DFT results

[r2SCAN+rVV10] Ba₂YInSe₅ (Cmc2₁), temp. 600 K: frequency below which phonons contribute 50% of κL = 36 cm-1, frequency below which phonons contribute 90% of κL = 92 cm-1
[r²SCAN] Nd₃Si₂S₈I (C2/c), temp. 300 K: cubic anharmonic force as a percentage of the harmonic force at classical thermal displacements = 16, 100 × τ_4ph⁻¹/τ_total⁻¹ for heat-carrying modes = 10, wave-like tunneling share of κL in percent = 20